Compound & Space group & Theory & Volume-specific absorption cross-section σ$_{abs}$/V of a small sphere in H₂O (400–700 nm) [μm²/μm³] & Volume-specific absorption cross-section σ$_{abs}$/V of a small sphere in H₂O (700–1350 nm) [μm²/μm³] \\
\hline
Mg3Pd4Au & Pmmm & r2SCAN & 22 & 5.0 \\
Hf3Ni2Cu4 & P-62m & r2SCAN & 15 & 5.6 \\